DFT results

Q: What does LDA on r2SCAN+rVV10 geometries give for a cubic-derived (Fm-3m) ZrO2 (111) film with 5 layers of metal ions and vacuum on both sides (NH-for-O exchange at a coverage of 2 per 45 Å² on each surface) (remark: not checked against measurements; the film left that phase as it relaxed, and what it became depends on the search)?
A: The area-normalized excess energy ΔE/2A (average of both faces, relative to the crystal and free NH3 and H2O at 0 K) is 1.889 J m-2 and the energy with respect to the bulk monoclinic (P21/c) phase and isolated NH3 and H2O molecules at 0 K is 621.9 meV per cation.

Q: What does HSE06 on r2SCAN+rVV10 geometries give for a freestanding HfO2 membrane with (001) faces and 6 cation layers, derived from the polar oIII polymorph (Pca2_1) (bulk P ∥ c, 2 HCl/face taken up in a 26 Å² cell, P+ and P− faces as cut) (remark: not checked against measurements; the film left that phase as it relaxed, and what it became depends on the search)?
A: The surface excess energy per unit area relative to the parent crystal and gaseous HCl at 0 K, averaged over both sides is -0.031 J m-2.

Q: What does LDA on r2SCAN+rVV10 geometries give for a freestanding AlN thin film with (0001) orientation and 6 cation layers derived from the wurtzite structure (P63mc) (2×2 cell, with 1 × (Cl⁻ added on the positive face and H⁺ added on the negative face) per 33 Å² cell, faces named by its polarization as cut) (remark: not checked against measurements; the film left that phase as it relaxed, and what it became depends on the search)?
A: The surface excess energy per unit area relative to the parent crystal and gaseous HCl at 0 K, averaged over both sides is 1.685 J m-2 and the energy with respect to bulk wurtzite (P63mc) and gas-phase HCl at 0 K is 292.1 meV per cation.